DFT results

| formula | symmetry | system | method | remark | result | experimental value |
|---|---|---|---|---|---|---|
| Sc2Zr3C4Cl2 | P-3m1 | - | r²SCAN | - | mass density 4.71 g/cm3; energy of cohesion 6.65 eV per atom; DOS(EF) 0.125 per eV per atom | - |
| monoclinic Au₂SiS₃ | P2₁/c | - | r2SCAN+rVV10 | - | formation energy -0.3 eV per atom | - |
| trigonal LaZr₂N₃(011̄2) surface | P3̄m1 | - | r²SCAN | - | surface energy γ 1.3 J m-2 | - |
| cubic Mo₆ZnP(321) surface | Pm3̄ | - | r²SCAN | - | surface energy γ 2.7 J m-2 | - |
| cubic ScTiN(111) surface | F4̄3m | - | r²SCAN | - | surface energy γ 2.0 J m-2 | - |
| monoclinic C2AS | P2₁ | - | an estimate of Ce³⁺'s light (r2SCAN+U ΔSCF and a learned potential's force constants) | - | estimated ΔE_Stokes(Ce³⁺) 0.31 eV; estimated FWHM of each of the two Ce³⁺ emission bands at room temperature 232 meV | - |
| Pt2Ga3Ge | Pn-3m | - | r²SCAN | - | shear modulus G 20 GPa; E 57 GPa | - |
| hexagonal Sc₂Co₃Ga(0001) surface | P6₃/mmc | - | r²SCAN | - | work function Φ 3.4 eV | - |
| orthorhombic CoGeAs₂ | Cmce | - | r²SCAN | - | formation energy 0.1 eV per atom | - |
| SrCa2GeS4 | Cm | - | DD-r2SCANH with spin-orbit coupling | - | theoretical electronic band gap 2.2 eV | - |
| MgNiSi | Pnma | - | r²SCAN | - | net magnetization 0.0 μB per atom | - |
| olivine magnesium orthosilicate | - | - | G0W0 from r2SCAN | - | theoretical G₀W₀ quasiparticle band gap 8.50 eV | band gap 8.4 eV (forsterite, single crystal) |
| rhombohedral zinc orthoperiodate | R3 | - | r²SCAN | - | atomic volume 11 Å³/atom | - |
| Y20Hf9N32 | Cm | - | HSE | - | theoretical direct band gap 1.32 eV; mass density 7.36 g/cm3; ΔE vs. competing phases 39 meV per atom | - |
| tetragonal Sc₄Ag₃Zn₃ | P4/mmm | V_{Zn} (q = 0) defect | r²SCAN | - | vacancy-induced Δμ_tot 0.00 μ_B | - |
| monoclinic Ag₅Nb₄O₁₂ | C2/m | - | r²SCAN | the magnetic order is undecided | maximum local moment m_max 0.12 μ_B; volume magnetization μ0M 0.03 T; absolute DOS spin polarization at EF 49 % | - |
| monoclinic LiCa₂InAs₂Te | C2/m | - | HSE | - | theoretical direct band gap 1.23 eV; theoretical fundamental gap including spin–orbit effects 1.07 eV | - |
| hexagonal Bi₃OTe₃(112̄1) surface | P6₃/m | - | r2SCAN+rVV10 | perhaps lowered by a distortion | surface energy γ 0.3 J m-2 | - |
| orthorhombic Co₃NiPt₅ | Imm2 | - | r²SCAN | - | formation energy -0.1 eV per atom | - |
| monoclinic BiBeB₃O₇ | Pc | - | HSE | - | net magnetization 0.0 μB per atom | - |
| CuGeB6 | Cmce | - | r²SCAN | - | formation energy 0.1 eV per atom | - |
| TiTa3S2 | P4/nmm | - | vdW-DF3-opt2 | - | formation energy -0.8 eV per atom | - |
| N2O | Pnma | - | rev-vdW-DF2 | - | mass density 1.52 g/cm3; ΔE vs. competing phases 190 meV per atom | N2O (solid, Pa-3): density 1.605 g/cm³ (78 K) |
| tetragonal Cs₂ZnO₂ | I4/mmm | - | HSE | - | theoretical direct band gap 3.57 eV | - |
| orthorhombic bismuth oxyfluoride | Pbcm | - | r2SCAN+D4 | - | mass density 9.30 g/cm3 | BiOF (zavaritskite, P4/nmm): density 9 g/cm³ (measured specific gravity) |
| orthorhombic LaPtCd₂(112) surface | Cmcm | - | r2SCAN+rVV10 | - | work function Φ 3.7 eV | - |
| trigonal Ca₇BeV₄O₁₂ | P3m1 | - | HSE | - | atomic volume 12 Å³/atom | - |
| rhombohedral GeSi₃(101̄1) surface | R3̄m | - | r²SCAN | - | surface energy γ 1.4 J m-2 | - |
| tetragonal ZrNi₂Si₂(103) surface | I4/mmm | nonmagnetic calculation | r²SCAN | - | surface energy γ 1.8 J m-2 | - |
| triclinic Bi₅AlTiSi₅O₂₁ | P1 | - | B3LYP | - | atomic volume 14 Å³/atom | - |
| cubic Bi₃Pd₃O₁₁ | Pn3̄ | - | r²SCAN | - | shear modulus G 67 GPa; E 175 GPa | - |
| K4ZnO3 | Cc | - | r²SCAN | - | net magnetization 0.0 μB per atom | - |